Relaxed structures from a DFT study of Ga on P's site at the B core of the 30° Shockley partial in BP (F-43m)

They can include metastable forms and reference structures, such as a clean host or a free molecule. Learned potentials proposed many of the starting structures, and made any amorphous part.

The defect in the dipole's cell (B288GaP287), relaxed in r2SCAN:
576
Lattice="17.1489 -15.7539 0.7958 16.2748 15.7539 -0.6512 0 0 12.8304" pbc="T T T"
P 10.003 7.528 -0.246
B 11.875 8.183 -0.152
B 22.994 8.188 -0.195
P 13.769 4.905 -0.102
P 19.334 4.908 -0.084
B 15.623 5.558 -0.082
B 21.171 5.571 -0.126
P 15.606 7.523 -0.092
P 21.154 7.525 -0.134
B 17.459 8.174 -0.088
P 17.465 10.137 -0.065
P 11.89 10.16 -0.128
B 13.765 10.804 -0.07
B 19.315 10.788 -0.084
P 17.543 2.287 -0.017
B 13.817 2.941 -0.05
B 19.377 2.948 -0.043
P 13.81 12.772 0.001
P 19.34 12.75 -0.032
B 15.687 13.43 0.018
P 10.333 -0.37 0.144
B 12.126 0.311 0.072
B 17.62 0.323 0.06
B 10.366 -2.346 0.241
Ga 25.347 -2.893 0.258
B 8.578 -5.028 0.378
P 8.579 -3.117 0.374
P 6.718 -5.63 0.469
B 25.282 -4.971 0.465
B 4.904 -2.351 0.575
P 4.956 -0.356 0.706
B 27.307 -2.185 0.835
B 3.174 0.329 0.79
P 32.964 -0.338 0.932
B 31.149 0.336 0.979
P 3.361 2.306 0.959
B 5.262 2.947 1.032
P 27.405 -0.264 1.119
P 5.303 4.917 1.1
B 27.606 3.031 1.234
P 27.622 4.97 1.259
B 7.186 5.545 1.256
B 9.077 8.193 1.337
P 9.143 2.236 1.43
P 25.775 2.404 1.414
P 10.961 4.895 1.424
B 23.935 5.609 1.374
P 23.923 7.548 1.381
B 11.002 2.924 1.488
B 22.143 2.968 1.501
P 16.559 4.904 1.531
P 22.106 4.927 1.465
B 12.824 5.557 1.483
B 18.404 5.559 1.52
P 12.812 7.529 1.467
P 18.385 7.519 1.511
B 14.675 8.179 1.508
B 20.23 8.172 1.482
P 14.687 10.147 1.534
P 20.229 10.126 1.5
B 16.549 10.798 1.55
P 7.673 -0.545 1.598
P 24.113 -0.262 1.638
B 20.407 0.332 1.632
P 14.762 2.285 1.579
P 20.318 2.296 1.56
B 16.605 2.941 1.575
P 16.589 12.764 1.61
B 18.446 13.422 1.599
B 16.823 -12.772 1.749
P 13.025 -0.345 1.71
P 18.576 -0.331 1.666
B 9.383 0.288 1.714
B 14.855 0.321 1.677
P 14.966 -13.432 1.759
P 16.867 -10.808 1.807
B 18.728 -10.156 1.823
P 18.746 -8.188 1.846
B 15.036 -7.53 1.842
P 15.022 -5.571 1.83
B 16.867 -4.915 1.818
P 11.288 -2.982 1.847
P 16.824 -2.953 1.771
P 22.462 -2.939 1.823
B 13.112 -2.308 1.786
B 18.667 -2.295 1.764
B 13.188 -10.137 1.855
P 13.192 -8.184 1.872
B 20.61 -7.539 1.884
P 20.608 -5.566 1.864
B 11.32 -4.94 1.885
B 22.478 -4.914 1.918
P 24.353 -8.219 2.027
B 9.498 -7.564 1.969
P 9.49 -5.622 1.975
B 7.648 -2.44 1.965
B 25.781 0.552 2.001
P 26.23 -5.578 2.086
B 5.797 -4.984 2.097
P 5.809 -3.04 2.129
B 24.237 -2.138 2.078
B 28.113 -4.926 2.257
P 28.192 -2.948 2.346
B 6.027 0.292 2.28
B 30.082 -2.314 2.43
P 2.266 -0.344 2.377
B 0.449 0.33 2.424
P 30.25 -0.331 2.575
P 6.213 2.256 2.628
B 28.479 0.366 2.656
P 28.52 2.347 2.787
B 8.13 2.863 2.941
P 8.132 4.864 2.904
B 26.701 5.62 2.885
B 24.843 3.121 2.98
P 24.842 5.02 2.974
B 10.007 5.538 2.997
P 10.007 7.524 2.966
B 23 8.18 3.012
P 11.96 2.272 3.14
P 23.063 2.341 3.108
P 13.767 4.904 3.106
P 19.339 4.908 3.122
B 15.621 5.558 3.126
B 21.178 5.569 3.08
P 15.606 7.523 3.115
P 21.157 7.524 3.073
B 11.876 8.184 3.058
B 17.46 8.175 3.119
P 17.468 10.139 3.142
P 11.889 10.164 3.078
B 13.766 10.804 3.143
B 19.321 10.792 3.122
B 23.104 0.361 3.224
P 17.55 2.287 3.189
B 13.811 2.938 3.16
B 19.384 2.946 3.162
P 13.826 12.773 3.221
P 19.356 12.756 3.173
B 15.691 13.429 3.238
P 17.726 -13.439 3.342
P 15.807 -0.334 3.285
P 21.318 -0.32 3.263
B 12.067 0.31 3.301
B 17.64 0.324 3.263
B 14.079 -12.754 3.391
B 19.599 -12.778 3.366
P 14.105 -10.796 3.44
P 19.65 -10.812 3.428
B 15.953 -10.146 3.421
P 15.963 -8.184 3.442
B 17.815 -7.532 3.445
P 17.804 -5.569 3.43
B 14.091 -4.92 3.434
B 19.659 -4.917 3.448
P 14.051 -2.96 3.39
P 19.618 -2.954 3.387
B 15.885 -2.298 3.363
B 21.469 -2.28 3.415
P 10.232 -0.377 3.374
B 21.524 -10.169 3.488
P 10.427 -8.199 3.548
P 21.546 -8.193 3.506
B 12.267 -7.536 3.487
P 12.254 -5.583 3.478
B 10.351 -2.332 3.453
B 23.418 -7.543 3.596
P 23.425 -5.552 3.562
B 8.553 -4.963 3.592
B 25.297 -4.877 3.642
P 8.539 -3.003 3.59
P 25.328 -2.872 3.595
P 6.716 -5.625 3.678
B 4.937 -2.353 3.78
B 27.251 -2.251 3.934
P 5.077 -0.375 3.888
B 25.805 0.54 3.881
B 3.247 0.32 3.969
P 27.486 -0.285 4.2
P 32.946 -0.337 4.164
B 31.129 0.337 4.215
P 3.375 2.301 4.159
B 5.27 2.94 4.229
P 5.309 4.915 4.303
B 27.617 3.037 4.414
P 25.794 2.397 4.482
P 27.625 4.973 4.461
B 7.189 5.546 4.46
B 9.069 8.209 4.531
P 9.117 2.227 4.646
P 10.957 4.888 4.635
B 23.934 5.611 4.608
P 23.923 7.55 4.605
B 10.99 2.914 4.7
B 22.138 2.969 4.72
P 16.559 4.904 4.737
P 22.104 4.929 4.68
B 12.821 5.554 4.691
B 18.404 5.559 4.726
P 12.811 7.526 4.675
P 18.384 7.518 4.717
B 14.676 8.176 4.717
B 20.228 8.171 4.688
P 14.689 10.143 4.742
P 20.226 10.124 4.709
P 24.187 -0.265 4.768
P 14.765 2.285 4.782
P 20.316 2.295 4.774
B 16.606 2.942 4.78
B 16.552 10.797 4.757
P 16.599 12.763 4.817
B 18.455 13.422 4.804
P 13.042 -0.345 4.897
P 18.569 -0.332 4.887
B 14.865 0.321 4.87
B 20.395 0.33 4.862
P 14.964 -13.431 4.974
B 16.822 -12.77 4.963
P 16.866 -10.806 5.017
B 18.728 -10.153 5.033
P 15.021 -5.571 5.039
B 16.866 -4.915 5.026
P 11.291 -2.983 5.046
P 16.823 -2.953 4.977
B 13.115 -2.308 4.986
B 18.667 -2.295 4.974
B 9.274 0.276 4.984
B 13.19 -10.135 5.061
P 13.193 -8.183 5.08
P 18.746 -8.186 5.054
B 15.037 -7.529 5.05
B 20.61 -7.535 5.093
P 20.606 -5.562 5.074
B 11.321 -4.941 5.087
B 22.471 -4.901 5.129
P 22.448 -2.923 5.055
B 24.31 -2.22 5.113
P 24.353 -8.214 5.234
B 9.498 -7.564 5.166
P 9.492 -5.624 5.163
P 26.23 -5.548 5.304
B 5.792 -4.988 5.309
B 7.622 -2.433 5.263
P 5.796 -3.047 5.355
B 28.11 -4.917 5.469
P 28.148 -2.939 5.55
B 30.045 -2.307 5.622
P 2.296 -0.346 5.564
B 0.479 0.331 5.615
B 5.912 0.31 5.553
P 7.612 -0.54 5.665
P 30.161 -0.323 5.804
B 28.317 0.364 5.886
P 6.188 2.269 5.85
P 28.469 2.341 5.995
P 8.127 4.87 6.113
B 26.704 5.609 6.092
B 8.12 2.873 6.152
B 24.901 2.967 6.179
P 24.872 4.938 6.177
B 10.003 5.545 6.2
P 10.003 7.536 6.169
B 22.993 8.189 6.22
P 11.97 2.271 6.343
P 23.081 2.318 6.312
P 13.769 4.905 6.313
P 19.334 4.909 6.329
B 15.623 5.558 6.334
B 21.17 5.574 6.287
P 15.606 7.522 6.324
P 21.154 7.526 6.28
B 11.875 8.186 6.263
B 17.46 8.174 6.327
P 11.889 10.163 6.286
B 13.765 10.805 6.346
B 19.315 10.788 6.332
B 23.225 0.363 6.397
P 17.543 2.287 6.396
B 13.817 2.94 6.365
B 19.376 2.948 6.37
P 17.465 10.137 6.352
P 13.813 12.772 6.415
P 19.341 12.75 6.386
B 15.687 13.429 6.435
P 17.736 -13.439 6.546
P 15.791 -0.336 6.494
P 21.377 -0.319 6.46
B 12.127 0.309 6.487
B 17.62 0.323 6.472
B 14.053 -12.766 6.601
B 19.607 -12.78 6.568
P 14.094 -10.803 6.649
P 19.653 -10.813 6.633
B 15.947 -10.15 6.63
P 15.96 -8.187 6.65
P 17.803 -5.568 6.638
B 14.086 -4.92 6.642
P 14.044 -2.96 6.597
P 19.617 -2.947 6.597
B 15.877 -2.299 6.569
B 21.468 -2.282 6.616
P 10.334 -0.371 6.559
B 21.527 -10.172 6.693
P 21.546 -8.194 6.713
B 12.263 -7.538 6.695
B 17.814 -7.533 6.653
P 12.248 -5.583 6.686
B 19.657 -4.914 6.657
B 10.366 -2.346 6.656
P 10.421 -8.198 6.756
B 23.417 -7.542 6.804
P 23.419 -5.551 6.772
B 8.578 -5.028 6.794
P 8.579 -3.117 6.789
P 25.296 -2.864 6.819
P 6.718 -5.63 6.885
B 25.289 -4.868 6.864
B 4.905 -2.351 6.991
P 4.957 -0.356 7.122
B 27.208 -2.253 7.155
B 3.175 0.33 7.206
P 32.964 -0.338 7.348
B 31.149 0.335 7.395
P 3.362 2.307 7.375
B 5.263 2.948 7.448
P 27.366 -0.283 7.514
P 5.304 4.919 7.516
B 27.599 3.024 7.648
P 27.619 4.966 7.675
B 7.186 5.547 7.67
B 9.067 8.207 7.74
P 9.143 2.236 7.844
P 25.767 2.397 7.828
P 10.962 4.893 7.837
B 23.933 5.61 7.789
P 23.923 7.549 7.796
B 11.002 2.923 7.902
B 22.136 2.976 7.912
P 16.559 4.904 7.946
P 22.102 4.931 7.877
B 12.823 5.558 7.898
B 18.404 5.558 7.935
P 12.811 7.53 7.883
P 18.385 7.518 7.926
B 14.674 8.179 7.924
B 20.23 8.172 7.897
P 20.23 10.126 7.916
P 7.673 -0.545 8.014
B 20.398 0.333 8.046
P 14.762 2.284 7.994
P 20.314 2.297 7.973
B 16.605 2.941 7.99
P 14.684 10.147 7.951
B 16.546 10.798 7.966
P 16.585 12.764 8.027
B 18.444 13.422 8.016
P 13.026 -0.346 8.124
P 18.57 -0.331 8.078
P 24.071 -0.271 8.079
B 9.384 0.288 8.129
B 14.855 0.321 8.091
P 14.967 -13.434 8.174
B 16.823 -12.773 8.165
P 16.867 -10.808 8.222
B 18.728 -10.156 8.239
P 15.02 -5.572 8.245
B 16.864 -4.916 8.233
P 16.817 -2.953 8.182
B 13.113 -2.309 8.2
B 18.655 -2.295 8.175
B 13.185 -10.14 8.271
P 13.19 -8.186 8.287
P 18.744 -8.189 8.261
B 15.035 -7.531 8.258
B 20.607 -7.538 8.301
P 20.6 -5.567 8.282
B 11.32 -4.94 8.301
B 22.46 -4.904 8.34
P 11.289 -2.982 8.262
P 22.423 -2.931 8.267
B 24.274 -2.232 8.321
P 24.351 -8.214 8.443
B 9.497 -7.563 8.384
P 9.49 -5.622 8.39
B 7.648 -2.44 8.381
B 25.76 0.537 8.403
P 26.227 -5.551 8.518
B 5.798 -4.984 8.512
P 5.81 -3.04 8.545
B 28.11 -4.924 8.676
B 6.027 0.292 8.695
P 28.145 -2.951 8.751
B 30.049 -2.315 8.822
P 2.265 -0.345 8.793
B 0.448 0.329 8.84
P 30.24 -0.335 8.984
P 6.212 2.255 9.043
B 28.46 0.335 9.064
P 28.511 2.331 9.198
P 8.131 4.863 9.317
B 26.698 5.618 9.299
B 8.13 2.862 9.355
B 24.836 3.116 9.392
P 24.839 5.016 9.388
B 10.006 5.537 9.403
P 10.005 7.523 9.373
B 23 8.18 9.428
P 23.048 2.345 9.516
P 13.767 4.904 9.521
P 19.338 4.908 9.537
B 15.621 5.557 9.541
B 21.177 5.57 9.495
P 15.605 7.523 9.53
P 21.157 7.524 9.488
B 11.872 8.185 9.473
B 17.46 8.175 9.534
P 11.88 10.166 9.5
B 19.321 10.791 9.538
B 23.072 0.38 9.614
P 11.96 2.272 9.554
P 17.549 2.287 9.604
B 13.812 2.938 9.574
B 19.383 2.947 9.578
P 17.467 10.139 9.557
B 13.757 10.805 9.559
P 13.796 12.772 9.628
P 19.355 12.755 9.588
B 15.675 13.429 9.649
P 15.806 -0.334 9.7
P 21.294 -0.315 9.681
B 12.068 0.31 9.716
B 17.637 0.324 9.678
P 17.725 -13.44 9.757
B 14.071 -12.763 9.804
B 19.598 -12.779 9.781
P 19.649 -10.813 9.844
B 15.949 -10.149 9.836
P 17.8 -5.57 9.847
B 14.09 -4.921 9.85
P 14.05 -2.961 9.806
P 19.596 -2.951 9.799
B 15.883 -2.298 9.778
B 21.428 -2.283 9.816
P 10.233 -0.377 9.789
P 14.101 -10.802 9.855
B 21.523 -10.17 9.903
P 15.96 -8.187 9.857
P 21.544 -8.194 9.921
B 12.266 -7.537 9.903
B 17.812 -7.534 9.86
P 12.253 -5.584 9.893
B 19.652 -4.916 9.865
B 10.352 -2.332 9.868
P 10.426 -8.2 9.963
B 23.414 -7.544 10.013
P 23.417 -5.554 9.979
B 8.553 -4.963 10.007
P 8.54 -3.003 10.005
P 25.279 -2.868 10.021
P 6.716 -5.625 10.094
B 25.287 -4.872 10.079
B 4.937 -2.353 10.195
B 27.21 -2.267 10.349
P 5.076 -0.375 10.303
B 25.788 0.531 10.29
B 3.246 0.319 10.384
P 27.464 -0.299 10.618
P 32.941 -0.339 10.577
B 31.121 0.333 10.627
P 3.374 2.299 10.573
B 5.269 2.938 10.644
P 5.307 4.911 10.718
B 27.611 3.031 10.825
P 25.789 2.389 10.892
P 27.623 4.969 10.873
B 7.187 5.541 10.874
B 9.072 8.189 10.936
P 10.956 4.89 11.047
B 23.933 5.61 11.023
P 23.923 7.549 11.021
P 24.147 -0.257 11.138
P 9.117 2.227 11.061
B 10.989 2.915 11.113
B 22.135 2.971 11.133
P 22.102 4.928 11.096
B 12.82 5.553 11.105
B 18.404 5.558 11.142
P 12.81 7.526 11.09
P 18.384 7.518 11.133
B 14.674 8.176 11.13
B 20.228 8.17 11.104
P 20.226 10.124 11.125
P 14.765 2.285 11.198
P 20.312 2.297 11.191
B 16.607 2.942 11.196
P 16.559 4.904 11.153
P 14.687 10.144 11.156
B 16.549 10.797 11.171
P 16.591 12.762 11.228
B 18.451 13.421 11.217
P 13.043 -0.345 11.313
P 18.564 -0.331 11.306
B 14.865 0.321 11.287
B 20.386 0.333 11.277
P 14.96 -13.435 11.388
B 16.819 -12.773 11.378
P 16.864 -10.808 11.431
B 18.725 -10.156 11.448
B 16.865 -4.915 11.442
P 16.821 -2.953 11.396
P 22.417 -2.915 11.438
B 13.116 -2.308 11.403
B 18.662 -2.295 11.39
B 9.274 0.276 11.399
B 13.188 -10.137 11.475
P 13.192 -8.185 11.494
P 18.744 -8.188 11.469
B 15.036 -7.53 11.466
B 20.607 -7.537 11.509
P 15.021 -5.571 11.455
P 20.607 -5.563 11.489
B 11.322 -4.941 11.502
B 22.471 -4.898 11.546
P 11.292 -2.982 11.462
B 24.206 -2.168 11.451
P 24.351 -8.223 11.649
B 9.498 -7.565 11.581
P 9.492 -5.625 11.578
P 26.217 -5.581 11.731
B 5.792 -4.988 11.724
B 7.622 -2.433 11.678
P 5.796 -3.048 11.77
B 28.091 -4.925 11.897
P 28.103 -2.944 11.983
B 30.03 -2.304 12.043
P 2.293 -0.346 11.978
B 0.475 0.329 12.029
B 5.911 0.31 11.968
P 7.612 -0.54 12.08
P 30.155 -0.323 12.218
B 28.313 0.368 12.298
P 6.187 2.268 12.265
P 28.468 2.343 12.406
P 8.126 4.868 12.528
B 26.704 5.608 12.505
B 8.12 2.872 12.568
B 24.903 2.963 12.592
P 24.873 4.935 12.591
B 10.004 5.541 12.616
P 23.082 2.317 12.725
B 23.22 0.362 12.798
P 11.969 2.273 12.758
P 15.791 -0.335 12.912
P 21.376 -0.318 12.874
P 17.733 -13.441 12.96
B 14.052 -12.766 13.014
B 19.603 -12.783 12.983
P 19.65 -10.819 13.048
B 15.947 -10.15 13.045
P 14.045 -2.96 13.015
P 19.62 -2.947 13.014
B 15.879 -2.298 12.988
B 21.471 -2.278 13.019
P 14.094 -10.803 13.063
B 21.52 -10.18 13.108
P 15.961 -8.187 13.065
P 21.54 -8.208 13.126
B 12.264 -7.538 13.11
B 17.814 -7.533 13.068
P 12.248 -5.583 13.101
P 17.805 -5.568 13.054
B 14.087 -4.92 13.058
B 19.661 -4.913 13.072
P 10.422 -8.198 13.171
B 23.4 -7.56 13.217
P 23.431 -5.581 13.181
